formula; space group; system; functional; V/N [Å³ per atom]
Bi2TeO6; Cmce; -1% biaxial strain in the (100) plane; MACE-MPA-0+D3(BJ) (machine-learned potential); 13.6